Calculated properties

HfTi2V2N5 in R-3m, +1.6% uniaxial strain along [0001] by GFN1-xTB (tight binding) (remark: doubtful: it relaxed to a cell whose proportions differ from the given one's by over 8%) => ΔE vs. the undeformed cell 2.655 meV per atom, applied uniaxial stress (σ > 0 for tension) 4.650 GPa
wurtzite magnesium oxide in No. 186, biaxially strained by -3% in the (11-20) plane by rigid-ion Morse (force field) => ΔE vs. the undeformed cell 5.085 meV per atom, direction-averaged in-plane stress σip (positive for tension) -1.795 GPa